First-principles data

Al2MgS4 (#121); DFT (PBE); density: 2.19 g/cm³; energy above competing phases: 26 meV/atom; cohesive energy: 4.12 eV/atom
CsF7Y2 (#65); r2SCAN meta-GGA; centre of the filled Cs p states: -4.04 eV
BNbTc (#51); the RPA on formation and cohesion (on PBEsol's orbitals); formation energy by the RPA: -0.62 eV per atom
Fe4BeB (P4/nbm), transition: Curie; PBE linear response, mean field; mean-field Curie temperature by linear response: 1228 K
Co3FePt (#8); r2SCAN meta-GGA; density: 11.73 g/cm³; energy above competing phases: 94 meV/atom; cohesive energy: 4.99 eV/atom; states at Fermi level: 0.75 per eV per atom
BiNaSe2 (#227); DFT (PBE); volume: 27.5 Å³ per atom
O6OsRuV (#102); r2SCAN meta-GGA; density: 7.76 g/cm³; cohesive energy: 5.64 eV/atom; states at Fermi level: 0.328 per eV per atom
BeCa2N2 (#72); r2SCAN meta-GGA; electronic permittivity by r2SCAN: 5.76